Computed values

| Crystal | Space group | System | Method | Substitution energy [eV] |
|---|---|---|---|---|
| WSnS4 | P-3m1 | Se substituting for S (site 3 of 4), 1 in 24 | rVV10 | 0.43 |
| NbNiP2 | P63/mmc, no. 194 | W_Nb center, 1 in 8 | r2SCAN meta-GGA | 1.10 |